DFT results

Cu3Al (space group Pmmn, No. 59), isolated [010] wire in vacuum, 0.49 nm in diameter,, with the a axis shorter than b, 8 atoms per repeat, as Al2Cu6, 300 K, current along the wire by DFT-r2SCAN (remark: not checked against measurements; magnetic here, unlike the bulk, perhaps spuriously; another spin state competes) → ballistic Landauer conductance at μ − EF = -0.2 eV 2.48 G₀, ballistic Landauer conductance at μ − EF = -0.1 eV 2.10 G₀, ballistic Landauer conductance at μ − EF = +0.1 eV 1.78 G₀, ballistic Landauer conductance at μ − EF = +0.2 eV 1.48 G₀